Computed values

crystal  symmetry  system  method  theoretical density [g/cm^3]  average nearest-neighbor distance [Å]  a-axis lattice constant [Å]  lattice parameter b [Å]  cell parameter along the c axis [Å]  conventional unit cell angle β [degrees]
AsGaInP  Pm  superlattice period 2 + 2  GGA-PBEsol  5.036  2.462  8.142  4.074  17.32  90.00